First-principles data

Compound & Space group & Case & Functional & Remark & Result \\
\hline
thermal ALD of Al3Ti on Al-terminated Al3Ti(110) from Ti(CH3CH(CH3)O)4, then Al(N(CH3)2)3, then H2 & - & doses: 10 Pa for 2 s then 100 Pa for 10 s then 100 Pa for 10 s, with 5 s purges & a mean-field microkinetic model on r2SCAN+rVV10//rev-vdW-DF2 (worse than guessing on published processes) & this model missed its lab check; the model has no sink for the precursor's carbon, so any that stays limits growth; saturation is unsure, as dense layers rebuild the surface; no growth of Al3Ti, with solid TiC favoured; that may be false, as this functional puts deposition too far uphill & net Al loading per cycle at T = 100 °C 0.00 atoms/nm²; net Ti loading per cycle at T = 100 °C 0.00 atoms/nm² \\
bare Mo(110) & - & surface Mo atom (bonded to 10 Mo, and to Si of the adsorbate; level with the adsorbate-free surface's top heavy atom) beside reacted SiMe3Cl (split into C3H9Si (on Mo) and Cl (on Mo)), coverage 0.89 per nm² & PBEsol ΔSCF on r2SCAN+rVV10 geometries & its lab check passed, but had no case like this; other products may be lower & Fermi-referenced Mo 3d5/2 XPS binding energy calibrated to a single measured peak 227.62 eV; Mo 3d5/2 chemical shift referenced to the substrate's own Mo 3d5/2 line -0.28 eV \\
undercoordinated Si atom with three Si neighbours near the interface of a HfO$_{2}$/SiO$_{2}$ stack on Si(001) & - & 0.4 Å into the Si from interface 1, the upper (001) face of Si against SiO2, total charge +1, reaction: Si-H → bare Si + H in a nearby bond & r2SCAN & one path at one site in one model; the products have a lower arrangement; the same calculation in HSE06 missed its lab check & energy of the final state relative to the neutral passivated site alone and a hole at the valence edge of Si 1.84 eV \\
*CH$_{3}$Br → *CH$_{3}$ + *Br on C54-TiSi$_{2}$(111) (Si-terminated) & - & - & RPBE//rev-vdW-DF2 & not checked against measurements & surface reaction energy ΔE, each adsorbate in its own cell -1.20 eV \\
SiI$_{3}$CH$_{3}$* → SiI$_{2}$CH$_{3}$* + I* on the Si-terminated NbSi$_{2}$(10$\bar{1}$2) surface & - & - & r2SCAN+rVV10//rev-vdW-DF2 & the same calculation in rev-vdW-DF2 missed its lab check; an adsorbed state has a lower form, perhaps behind a barrier & E$_{a}$ from the adsorbed reactant 0.26 eV \\
the gas-phase reaction TaMe5 → TaMe4 + Me & - & - & a collision-limit estimate on ωB97M-V//PBE0-D3(BJ) & not checked against measurements & log10 of the upper limit to the high-pressure-limit rate constant (s⁻¹) at 200 °C -6.2; log10 of the upper limit to the high-pressure-limit rate constant (s⁻¹) at 300 °C -1.7; log10 of the upper limit to the high-pressure-limit rate constant (s⁻¹) at 400 °C 1.4 \\
Ru(EtCp)2 adsorbed on Si0.5Ge0.5(100)-(2×1), with one H on each dimer atom & - & undissociated, 0.82 molecules/nm² & rev-vdW-DF2//r2SCAN+rVV10 & not checked against measurements; one random arrangement of the alloy & E$_{slab}$+ads − E$_{slab}$ − E$_{ads}$,free -0.59 eV \\
bare W(110) & - & reaction [C4H12NSi]* + Mo(NMe2)4 → NMe2* + [C4H12NSi]Mo(NMe2)3* (Mo(NMe2)4 = tetrakis(dimethylamido)molybdenum) at a full inhibitor layer of bis(dimethylamino)dimethylsilane (bound by SiMe2(NMe2)2 → SiC4H12N* + C2H6N*; 1.3 per nm²), 1.48 nm² cell, gas at 10 Pa & transition-state theory on optB88-vdW//r2SCAN+rVV10 & not checked against measurements; from a constrained structure, not a true saddle; with estimated vibrations & log10 of the rate constant from the adsorbed state in s⁻¹ at 250 °C -28.1 \\
α-cristobalite SiO2(101) with 4.9 single silanols per nm² & - & band of the symmetric Si-N stretch of N bonded to two C and Si (one mode per cell) at the reacting site after the step O-H* + SiMe2(NMe2)2 → O-SiMe(NMe2)2* + CH4, 1.6 nm² cell & PBEsol & not checked against measurements; the product may have lower forms; less sure, as it couples to atoms that were held; rough, from few k-points & in-plane IR intensity per cell (x + y) 26 km/mol \\
neutral Be atom interacting with a neutral Sn atom in vacuum & - & lowest potential curve found, separated-atom asymptote set to zero & scalar-relativistic CCSD(T) & not checked against measurements & interaction potential at an internuclear distance of 0.4 Å 812.3 eV; interaction potential at an internuclear distance of 0.45 Å 601.1 eV; interaction potential at an internuclear distance of 0.5 Å 458.3 eV; interaction potential at an internuclear distance of 0.6 Å 275.5 eV; interaction potential at an internuclear distance of 0.7 Å 165.6 eV; interaction potential at an internuclear distance of 0.8 Å 102.2 eV \\
gaseous AsCl2(NEt2) & - & name: dichloro(diethylamino)arsine & ωB97M-V//ωB97X-D3(BJ) & - & N 2p character of the orbital vacated on vertical ionization 66 %; C 2p character of the orbital vacated on vertical ionization 10 %; H 1s character of the orbital vacated on vertical ionization 9 %; Cl 3p character of the orbital vacated on vertical ionization 9 %; rms radius of the orbital vacated by ionization without geometry relaxation 1.7 Å \\
bare (100) face of TiN & - & MoCl5 adsorbed on a full inhibitor layer of benzotriazole (bound by benzotriazole → C6H4N3* + ½ H2; 5.0 per nm²), 10 Pa gas pressure, 1.78 nm² cell & transition-state theory on rev-vdW-DF2//r2SCAN+rVV10 & not checked against measurements; its electronic state is in doubt; the adsorbed precursor is ionized, so this holds only at about one per cell; with estimated vibrations & log10 of the equilibrium fractional coverage by the intact molecule at 400 °C, ignoring reactions -6.6 \\
Cu3Au-type VIr$_{3}$ & - & crystal structure from r2SCAN & r2SCAN + SOC + Boltzmann transport with a constant mean free path & not checked against measurements & orbital MR (B ⊥ I, Bλ = 100 T nm, three-axis average) 0.61 %; orbital MR (B ⊥ I, Bλ = 1000 T nm, three-axis average) 27 %; ordinary (orbital) longitudinal magnetoresistance averaged over three axes at a field–mean-free-path product of 100 T nm 0.11 %; ordinary (orbital) longitudinal magnetoresistance averaged over three axes at a field–mean-free-path product of 1000 T nm 2.7 % \\
biaxially strained (−1.5%) clean Si(001)-(2×1) & - & reaction SiH3CH3(g) → SiH2CH3* + H* (dissociative adsorption) at the two atoms of one dimer (bare Si and bare Si), 2.29 nm² surface cell & transition-state theory on HSE06-D3(BJ)//r2SCAN+rVV10 & r2SCAN+rVV10 missed its lab check on barriers & log10 of the surface reaction rate constant in s⁻¹, starting from the adsorbed state, at 800 °C 10.6; log10 of the surface reaction rate constant in s⁻¹, starting from the adsorbed state, at 1000 °C 10.8 \\
ZrCp(NMe2)3 adsorbed on bare Co(0001) & - & undissociated, 0.68 molecules/nm² & vdW-DF2 & - & closest bonding distance of adsorbate N to surface Co 2.32 Å \\
O interstitial near the amorphous Al$_{2}$O$_{3}$/amorphous InGaZnO$_{4}$ interface & - & 0.8 Å into the amorphous InGaZnO4 from interface 1, bonded to 1 O at charge +2, bonded to 1 Al + 1 Ga + 1 Zn at charge -2, Fermi level at the VBM of amorphous InGaZnO4, against O2 molecules & r2SCAN & one site in one model; includes a wider rearrangement of the stack; the defect moves or rebonds away from this site; not converged with the cell's size; not checked against measurements & defect formation energy E$_{f}$ for q = -1 1.33 eV; defect formation energy E$_{f}$ for q = -2 1.58 eV \\
the (11-22)[1-100] symmetric tilt grain boundary in hcp Ru & - & - & r2SCAN & not checked against measurements & W$_{sep}$ (work of separation) 6.07 J m-2 \\
gas-phase reaction As(NHMe)3 → AsH(NHMe)2 + HN=CH2 & - & - & PBE0-D3(BJ) & not checked against measurements & single-step barrier height in enthalpy at 298 K 204.7 kJ/mol; activation entropy ΔS‡ at T = 298 K and p = 1 bar for a single step -3 J/(mol K) \\
NiAs-type PdTe & - & crystal structure from r2SCAN & r2SCAN + SOC & - & v$_{F}$ (Fermi-surface average) 6.74 ×10⁵ m/s \\
amorphous mixed oxide of indium, gallium and zinc in the atomic proportions 2:1:1 & - & O atom (bonded to 1 In, 1 Ga and 1 Zn at 1.82 to 2.18 Å), melt-quench model no. 1, without defects & r2SCAN with semicore states & such values missed their lab check; a learned potential made the glass & ¹⁷O C_Q 4.86 MHz \\
amorphous mixed oxide of indium, gallium and zinc in the atomic proportions 3:2:1 & - & In atom (neighbours O at 2.06, 2.08, 2.18 and 2.36 Å; H at 1.73 Å; nearest metal Zn at 2.93 Å; 1.73 Å from the defect) at an O vacancy holding two H (charge 0; as two H on metals; the missing O was bonded to 2 In and 1 Zn; nearest metals In at 2.0 Å, Zn at 2.3 Å, In at 2.4 Å, Ga at 2.8 Å and Ga at 3.4 Å) & r2SCAN ΔSCF & not checked against measurements; a learned potential made the glass & In 3d binding energy relative to the average for indium in the defect-free film -0.11 eV \\
perovskite-phase SrTiO$_{3}$ with 1 titanium substituted for strontium and 1 strontium vacancy for every 8 formula units & - & relaxed to zero stress, lowest-energy configuration sampled, SG P1 & r2SCAN+rVV10 & not checked against measurements; functionals give different space groups & average Sr–ligand bond length 2.663 Å; smallest nearest-neighbor distance around Sr 2.422 Å; effective co-ordination number of strontium 9.9; maximum Sr displacement from the ideal position 0.42 Å; average Ti–ligand bond length 1.929 Å; smallest nearest-neighbor distance around Ti 1.779 Å \\
Ti$_{3}$SiC$_{2}$ & P6$_{3}$/mmc & no grain boundaries, completely diffuse surface scattering, orientation average & r2SCAN + a Boltzmann size-effect model & not checked against measurements; its bulk resistivity comes from a calculation that missed its lab check & thin-film resistivity at 295 K and 5 nm thickness 34.8 μΩ·cm; thin-film resistivity at 295 K and 10 nm thickness 27.2 μΩ·cm; thin-film resistivity at 295 K and 20 nm thickness 23.1 μΩ·cm; thin-film resistivity at 295 K and 50 nm thickness 20.8 μΩ·cm \\
gas-phase reaction Mg(OMe)2 → MgH(OMe) + HCHO & - & - & transition-state theory on ωB97M-V//PBE0-D3(BJ) & not checked against measurements; the saddle lies below the separated products & log10 k∞ (s⁻¹) at 200 °C -3.6; log10 k∞ (s⁻¹) at 300 °C -0.4; log10 k∞ (s⁻¹) at 400 °C 1.9 \\
amorphous Si3N4 with 4.3 NH2 and 4.3 NH per nm² & - & reaction Mo(C6H6)2 → Mo(C6H6)* + C6H6 at a full inhibitor layer of acetic acid (bound by AcOH + NH2* → C2H3O2* + NH3; 4.3 per nm²), 1.16 nm² cell & optB88-vdW//r2SCAN+rVV10 & not checked against measurements; a structure isn't fully relaxed; its edge-sharing tetrahedra may be unusually reactive; one patch of a glass that a learned potential made; the slab has a lower form & reaction energy to the fully separated products, referenced to the separated reactants 1.07 eV \\
reduced-density amorphous InGaZnO$_{4}$ (ρ = 5.53 g cm⁻³) & - & O atom (bonded to 1 In, 1 Ga and 2 Zn; 3.98 Å from the defect) at interstitial H (charge +1; as a hydroxyl; nearest metals Zn at 2.3 Å, Ga at 2.4 Å, Zn at 2.8 Å, Zn at 2.9 Å and Zn at 3.1 Å) & r2SCAN & not checked against measurements; a learned potential made the glass; without the cell's charged background, about 0.2 eV higher per unit of positive charge; with the core hole its sign may differ & initial-state contribution to the O 1s binding energy shift from the average over O atoms in the defect-free film 0.61 eV; initial-state chemical shift of the O 1s XPS binding energy from the same atom's defect-free value 0.04 eV \\
amorphous mixed oxide of indium, gallium and zinc in the atomic proportions 10:1:1 & - & O atom (bonded to 4 In at 2.08 to 2.23 Å), melt-quench model no. 2, without defects & LAK on r2SCAN geometries & such values missed their lab check; a learned potential made the glass & ¹⁷O C_Q 2.53 MHz \\
disordered RuO$_{2}$/Ru(0001) with 3.8 OH nm⁻², a stand-in for ruthenium's native oxide & - & reaction OH* + BuSH → SBu* + H2O (BuSH = butanethiol), 1.57 nm² supercell & rev-vdW-DF2//r2SCAN+rVV10 & r2SCAN+rVV10 missed its lab check on barriers; its electronic state is in doubt; one patch of a glass that a learned potential made & reaction barrier from the adsorbed state 0.86 eV; ΔE$_{TS}$ (vs. separated reactants) -0.63 eV \\
bare (100) face of MgO & - & Si atom (bonded to 2 H and 2 Cl, and to O of the surface) of intact adsorbed SiH2Cl2, θ = 0.71 nm⁻² & r2SCAN ΔSCF on r2SCAN+rVV10 geometries & its lab check passed, but had no case like this; a bond of the surface opens & Si 2p3/2 core-electron binding energy (CEBE) from the adsorbate-free substrate's vacuum level on a scale anchored to one measured line 106.31 eV \\
amorphous mixed oxide of indium, gallium and zinc in the atomic proportions 1:1:2 & - & O atom (bonded to 2 In and 1 Zn; 3.20 Å from the defect) at an O vacancy (charge 0; the missing O was bonded to 2 In and 2 Zn; nearest metals Zn at 1.7 Å, In at 1.7 Å, In at 2.3 Å, Zn at 3.0 Å and Ga at 3.5 Å) & LAK on r2SCAN geometries & such values missed their lab check; a learned potential made the glass; the structure isn't a minimum in HSE06 & ¹⁷O C_Q 5.18 MHz \\
neutral Ti atom interacting with a neutral Cs atom in vacuum & - & lowest potential curve found, separated-atom asymptote set to zero & scalar-relativistic CCSD(T) & not checked against measurements & interaction potential at an internuclear distance of 0.4 Å 3688.7 eV; interaction potential at an internuclear distance of 0.45 Å 2690.5 eV; interaction potential at an internuclear distance of 0.5 Å 1978.8 eV; interaction potential at an internuclear distance of 0.6 Å 1091.8 eV; interaction potential at an internuclear distance of 0.7 Å 650.3 eV; interaction potential at an internuclear distance of 0.8 Å 415.7 eV \\
an O vacancy near the interface of amorphous HfO2 on amorphous In2O3 & - & 6.5 Å into the amorphous In2O3 from interface 1 & TASK & one site in one model; shallow levels aren't counted; a lower structure may be missing & stable charge state at the VBM of amorphous In$_{2}$O$_{3}$ 2 e; stable charge state at the CBM of amorphous In$_{2}$O$_{3}$ 0.00 e \\